First-principles data

| Compound | Space group | Case | Theory | Result |
|---|---|---|---|---|
| ZrRhGe | Pnma | (001) surface, Rh termination above Ge | DFT-r2SCAN | outer atoms move out from slab middle (Rh) -0.25 Å |
| Al4Cr2O9 | P-3c1 | (10-10) surface, ending in O over Al2O2 | r²SCAN+U | outer atoms move out from slab middle (O) 0.06 Å |
| BaCuScTe₃ | Cmcm | (001) surface, a half layer of BaCuTe termination above Te | r²SCAN+rVV10 | outer atoms move out from slab middle (Cu) -0.62 Å; outer atoms move out from slab middle (Ba) -0.48 Å; outer atoms move out from slab middle (Te) 0.27 Å |
| Np2Se5 | P42/nmc | (101) surface, ending in half a plane of Se over NpSe | DFT-r2SCAN | outer atoms move out from slab middle (Se) -0.01 Å |